[HSE06+D3(BJ)] O vacancy near the interface of amorphous HfO₂ on one-layer WS₂, d = 1.6 Å from interface 2 into a-HfO₂, local coordination 3 × Hf (remark: one site in one model; the defect moves or rebonds away from this site): net spin magnetic moment in charge state +2 = 0.00 μ_B, minimum hafnium–hafnium separation across the vacancy in the +2 charge state = 3.10 Å
[r2SCAN on r2SCAN+rVV10 geometries] freestanding (101)-oriented Hf₀.₅Zr₀.₅O₂ thin film 8 cation layers thick, cut from the ferroelectric orthorhombic Pca2_1 phase, polarization along c, alternating Hf/Zr cation planes, biaxially strained by -3%, bare surfaces (remark: not checked against measurements): bulk energy difference ΔE (equally strained parent crystal minus unstrained monoclinic P21/c) = 145.3 meV per cation
[PBEsol on rescaled r2SCAN geometries] NiSi (Pnma), Ga-O pair (Ga on Si's site and O off-centre on a vacant Ni site), MnP type structure, 96-site supercell, 4.47 Å apart, on lattice sites 3.75 Å apart, sharing no host neighbours, O beside 3 Si (remark: not checked against measurements; may include binding to the vacancy beside O): pair binding energy (positive when binding is favorable) = 0.024 eV
[DFT-r2SCAN] 4H-SiC (P63mc), Cl on C's site next to P on Si's site, 4H polytype, charge 0, on the C site with 4 Si at 1.88 to 1.90 Å and the Si site with 4 C at 1.89 to 1.90 Å (remark: such values missed their lab check; the frozen core may make Si's shifts 10 to 20% too large): Si 2p binding-energy shift from the defect-free crystal in the initial-state approximation (average of 2 atoms 2.9 Å from the defect center) = 0.95 eV, initial-state shift in Si 2p core-electron binding energy (ΔCEBE) from its perfect-crystal value, for a single atom 3.3 Å from the defect center = -0.63 eV, Si 2p binding-energy shift from the defect-free crystal in the initial-state approximation (average of 3 atoms 3.6 Å from the defect center) = 0.10 eV
[PW6B95-D3(BJ)//ωB97X-D3(BJ)] gas-phase conversion of SiCl(CH₃)₃ to SiClI(CH₃)₂ via protonolysis by HI with release of CH₄: reaction enthalpy ΔHr (298 K) = -85.9 kJ mol⁻¹
[DFT-r2SCAN] P-for-Ru substitution at the coincidence-type interphase boundary between (110)-oriented RuAl and (0001)-oriented Ti, energetically most stable site, one solute per 1.26 nm², matched 10:18 in surface cells, 5.3° rotated, Ti at -2.2% and -4.2% strain (remark: an idealized interface, with no sites tried inside the Ti): shortest P-Ru distance from the solute = 2.43 Å, shortest P-Al distance from the solute = 2.44 Å, shortest P-Ti distance from the solute = 2.57 Å, Voronoi volume of the P solute = 14.5 Å3
[optB86b-vdW on r2SCAN geometries] NiSi2 (Fm-3m), Pd on Ni's site (remark: not checked against measurements): dissolution energy of Pd with elemental bulk Pd and Ni as reference states = 0.71 eV
[DFT-PBEsol] Si(001)-2×1 with all other surface sites capped by H, band of the Si-H stretch of SiH3 bonded to Si (mixed with the Si-H stretch of SiH3 bonded to C; one mode per cell) at the reacting site after the step Si2H6(g) → SiH3* + SiH3* (at the two atoms of one dimer (bare Si and bare C)), 2.4 nm² supercell (remark: the product may have lower forms): harmonic normal-mode frequency = 2133 cm^-1
[ωB97M-V//ωB97X-D3(BJ)] gaseous Ta(CH3NCH2)(N(CH3)2)4: 2S+1 (ground state) = 2
[harmonic transition-state theory on r2SCAN+rVV10//rev-vdW-DF2] reaction Al(C₂H₅)₃* → Al(C₂H₅)₂* + C₂H₅* on Al/Sc-terminated Al₃Sc(111) precovered with 6.9 Cl per nm², 1.16 nm² surface supercell (remark: the same calculation in rev-vdW-DF2 missed its lab check on clean surfaces' barriers; the layer rearranges into a higher form than its reference, and a lower one may exist; may be too fast, as any rise to the separated fragments isn't counted): log₁₀ of the forward rate constant kf (s⁻¹) at 200 °C = 7.4, log₁₀ of the forward rate constant kf (s⁻¹) at 300 °C = 7.9, log₁₀ of the forward rate constant kf (s⁻¹) at 400 °C = 8.3
[PBE0-D3(BJ)/SMD//B3LYP-D4] the aqueous cleavage of the Si-N bond of SiF3-N(SiH3)2 (a cluster model of silicon nitride) by HF, 2 further explicit waters, etchant at 1 mol/L, associative path (remark: this method missed its lab check; ωB97M-V's Si-N barriers are far below those from measured etch rates): ΔG‡(25 °C, largest rise from reactants or any earlier minimum) = 36.2 kJ mol⁻¹, decadic logarithm of the Eyring–Polanyi rate per bond in s⁻¹ at 25 °C with etchant at 1 mol dm⁻³ = 6.4
[ωB97M-V/SMD//B3LYP-D4] hydrolysis of SiH₃–GeH₃ (a cluster mimicking SiGe) at the Si–Ge bond promoted by NH₃(aq), 1 M etchant, +3 explicit H2O, direct reaction, no adduct formed (remark: this method missed its lab check): Gibbs free energy of the reactant complex relative to the separated reactants at 25 °C = 29.7 kJ mol⁻¹, ΔG‡(TS1) from separated reactants for Si–O formation, Si–Ge cleavage and H transfer at 25 °C = 71.7 kJ mol⁻¹, Gibbs free energy of the intermediate (bond cleaved, new group on the central atom) relative to the separated reactants at 25 °C = 43.7 kJ mol⁻¹, relative Gibbs energy of TS2 (hydrogen transfer, 25 °C, separated reactants as zero) = 50.2 kJ mol⁻¹, G(product complex) − G(separated reactants) at 25 °C = -34.9 kJ mol⁻¹
[DFT-HSE06] monoclinic HfO₂ (P2₁/c), Si–W complex (Si_Hf–W_Hf), charge +1, spin 1/2, about C1 symmetry, nucleus: O with 1 W at 1.99 Å and 2 Hf at 2.10 to 2.14 Å, 1.99 Å from the atom with the most spin: ¹⁷O HFC principal value Aii (lowest in magnitude) = 6.68 MHz, ¹⁷O HFC principal value Aii (second largest in magnitude) = 9.08 MHz, principal component of A(¹⁷O) with the largest absolute value = -10.0 MHz, A_iso^core(¹⁷O) = 2.74 MHz
[DD-RSH-CAM] Zn4SeS3 (P-43m), Na on Zn's site, an ordered alloy (remark: a charge may not be stable; a lower state may be missing; a further charge may be stable; this method missed its lab check): highest stable defect charge state = 3 e
[RPBE] Si substituting for Al at the coincidence interface of Al-terminated θ-CuAl2(001) with Ta-terminated WC-type TaN(0001), one solute atom per 1.08 nm², matched at 3:15 surface cells, rotated by 15°, TaN strained by 0.1% and -3.7% (remark: the same calculation in r2SCAN missed its lab check; an idealized interface, with no sites tried inside the TaN; may depend strongly on the coverage; the conductor would break within itself first; the fracture surfaces are metastable): solute-induced change in the work of separation per solute atom in the Rice-Wang model, solute on the CuAl₂ side after fracture (negative = embrittling) = -0.12 eV
[PBEsol on HSE06 geometries] zinc-blende InP, P–P complex (P_In–P_In), charge +1, spin 1/2, about C1 symmetry, nucleus: In with 4 P at 2.54 to 2.67 Å, 2.55 Å from the atom with the most spin (remark: this charge is never the stable one): site spin magnetisation (Voronoi-cell integration) = 0.036 electrons
[rev-vdW-DF2] Al(CH3CH(CH2)CH3)3 adsorbed on Al-terminated θ-CuAl2(001) precovered with 1.1 iPr-amd per nm², 1.83 nm² cell, iPr-amd: N,N'-diisopropylacetamidinate (remark: this method missed its lab check on clean surfaces; an adsorbed state may be short-lived; it binds differently on the clean surface): change in adsorbate binding energy from the clean surface (positive = weakened, negative = strengthened) = 0.48 eV
[r2SCAN+rVV10] β-Si₃N₄(0001) surface with 6.0 NH₂/nm² and 6.0 NH/nm², reaction N-H* + BMe3 → N-BMe2* + CH4 (first ligand exchange), 1.50 nm² surface cell: highest occupied orbital energy E_HOMO of the unreacted slab (vacuum level at zero) = -4.24 eV, pre-reaction slab LUMO (vs. vacuum) = -0.54 eV, change in the slab's outward dipole per supercell on going from the initial surface to the saddle point = -0.30 e Å
[DFT-PBEsol] Ru diffusion along the coincidence-site-lattice interface between Cu(111) and Ti(0001), 4:3 surface unit cells, twist angle 30°, in-plane strain in Ti of -0.6% and -0.6% (remark: the same calculation in r2SCAN missed its lab check; an idealized interface; metastable, as the host can rebuild around the defect; the defect probably lies lower away from the interface): excess energy of interstitial or interstitialcy Ru over the most favorable Ru state there = 1.43 eV
[HSE06 on r2SCAN geometries] a-In-Zn-O (cation ratio In:Zn = 1:2), O atom (bonded to 2 In and 2 Zn; 3.61 Å from the defect) at an O vacancy (charge +2; the missing O was bonded to 4 Zn; nearest metals Zn at 2.0 Å, Zn at 2.4 Å, Zn at 2.8 Å, Zn at 2.8 Å and Zn at 3.1 Å) (remark: such values missed their lab check; a learned potential made the glass; includes a lasting rearrangement of the glass): ¹⁷O C_Q = 3.38 MHz
[transition-state theory on HSE06//r2SCAN+rVV10] a single N adatom on bare α-quartz SiO2(0001), closed by siloxane bridges (remark: the same calculation in r2SCAN+rVV10 missed its lab check on barriers; the adatom is metastable, as it's lower once it enters or rearranges the surface; the prefactor is assumed, and may be tenfold off; only a scale, as the barrier is under 3 kT): hopping rate per path in the easiest direction at 25 °C = 6e+12 s⁻¹, hopping rate per path in the easiest direction at 100 °C = 7.5e+12 s⁻¹, hopping rate per path in the easiest direction at 250 °C = 1.1e+13 s⁻¹, hopping rate per path in the easiest direction at 400 °C = 1.4e+13 s⁻¹
[DD-PBE0 on HSE06 geometries] wurtzite GaN (P63mc), In on Ga's site next to Mn on Ga's site, charge +2, spin 1, about C1 symmetry: sum of Ga atomic spin populations = 0.10 electrons, sum of In atomic spin populations = 0.01 electrons, sum of Mn atomic spin populations = 2.08 electrons, sum of N atomic spin populations = -0.18 electrons
[PBE0-D3(BJ)//ωB97X-D3(BJ)] reaction MgH(NiPr₂)(g) + e⁻ → Mg(NiPr₂)(g) + H⁻(g) (remark: not checked against measurements): minimum energy thermochemically required for the reaction at 0 K = 2.26 eV
[DFT-PBEsol] a single Co adatom on Ta(110) with Bi in a quarter of its top layer (remark: the same calculation in r2SCAN+rVV10 missed its lab check on metal adatoms; the adatom is metastable, as it's lower once it enters or rearranges the surface; probably depends on the cell's size; functionals disagree on its spin; the added element's arrangement is assumed): adatom binding energy relative to the free atom (negative = bound) = -5.132 eV
[DFT-HSE06] V_N–H pair near the Si₃N₄/Al₀.₂₅Ga₀.₇₅N heterointerface on the polar faces, in Al₀.₂₅Ga₀.₇₅N, 1.4 Å from the metal-polar Al₀.₂₅Ga₀.₇₅N(0001)/Si₃N₄ interface (no. 1) (remark: one site in one model; the passivant doesn't stay bonded at the defect; its depth differs with its charge; not checked against measurements): E_bind of H (isolated-atom reference, positive = stable against loss of the atom), same charge +3 with and without the atom = 3.55 eV, E_bind of H (isolated-atom reference, positive = stable against loss of the atom), same charge +2 with and without the atom = 4.10 eV, E_bind of H (isolated-atom reference, positive = stable against loss of the atom), same charge +1 with and without the atom = 1.85 eV, E_bind(H) (relative to the isolated atom, εF at the VBM of Al₀.₂₅Ga₀.₇₅N, positive if exothermic) = 4.00 eV, H removal energy referenced to the free atom at EF = (Ec + Ev)/2 of Al₀.₂₅Ga₀.₇₅N (positive if bound) = 2.79 eV
[r2SCAN+rVV10] polar orthorhombic (Pca21) Hf0.5Zr0.5O2 with Gd on 12.5% of the cation sites and F on 6.25% of the anion sites, stress-free, one quasi-random Hf14Zr14Gd4O60F4 cell: effective coordination number of Gd = 6.9, mean bond distance of Gd to its bonded neighbours = 2.295 Å, effective coordination number of Hf = 6.7, mean bond distance of Hf to its bonded neighbours = 2.134 Å, effective coordination number of Zr = 6.7, mean bond distance of Zr to its bonded neighbours = 2.146 Å
[DFT-r2SCAN] WN (Pm3̄m), solute In atoms, chemical potentials bounded by the elemental phases or spontaneous vacancy formation, competing compounds not considered (remark: not checked against measurements): equilibrium activation energy for diffusion by the interstitial mechanism, relative to its most stable site (W-rich limit) = 6.23 eV, equilibrium activation energy for diffusion by the interstitial mechanism, relative to its most stable site (N-rich limit) = 7.19 eV
[harmonic transition-state theory on rev-vdW-DF2] the reaction Mo((CH3)3CN)2(N(CH3)2)2* → Mo((CH3)3CN)(N(CH3)2)2* + (CH3)3CN* on Mo(321) precovered with 9.0 NH per nm², 1.67 nm² cell (remark: this method missed its lab check on clean surfaces' barriers; the barrier may be far too high, as the path may not begin at the reactant's lowest pose; the layer rearranges into a higher form than its reference, and a lower one may exist; the search may have missed a lower arrangement of the layer; DFT didn't follow the whole path; may be too fast, as any rise to the separated fragments isn't counted): log10 of the probability of reaction per impinging gas molecule at 300 °C, provided the layer does not block it = -14.3
[RPBE on r2SCAN geometries] Zr on Ti's site in amorphous TiSi, mean over sites (remark: not checked against measurements; a learned potential made the glass; sites were chosen for an easy hop of the host's atom): defect-pair binding energy with a neighbouring V_Ti (positive: attractive, negative: repulsive) = 0.18 eV, vacancy-mediated migration barrier into an adjacent Ti vacancy = 0.95 eV, vacancy-hop activation energy relative to Ti self-diffusion (migration barrier difference minus binding energy) = -0.12 eV
[r2SCAN molecular dynamics] (100) surface of MgO, initially bare, where 5.7 O per nm² are each replaced by 2 F, recoil ejection of F from the surface, 1.41 nm² slab at 0 K, outermost F with 3 bonds to substrate Mg, launched at 10.26 eV along the outward normal, single run (remark: the fragment may still share charge with the slab where its flight was stopped): ΔPE at 42.89 fs = 5.82 eV, ΔPE at 51.71 fs = 6.39 eV
[DFT-r2SCAN] a-Ga₂O₃, O atom (bonded to 3 Ga at 1.83 to 1.89 Å) (the highest in coupling of 3 such), defect-free quenched configuration #6 (remark: such values missed their lab check; a learned potential made the glass): ¹⁷O C_Q = 6.76 MHz, electric field gradient asymmetry parameter = 0.20
[optB88-vdW//rev-vdW-DF2] adsorbed H₂O on Rh(211) (cyclopentadienyl precoverage 1.7 nm⁻²), 1.78 nm² surface supercell (remark: the same calculation in rev-vdW-DF2 missed its lab check on clean surfaces; the search may have missed a lower arrangement of the layer; the clean surface's cell may differ in width): change in adsorbate binding energy from the clean surface (positive = weakened, negative = strengthened) = 0.01 eV